Simulation summary

According to PBE, B-segregated Σ5(210) grain boundary in Mo (two solute atoms) has a grain boundary energy per unit area of -2.39 J/m^2, a W_sep of 4.98 J/m^2 and an excess volume per GB area ΔV/A of 0.758 Å.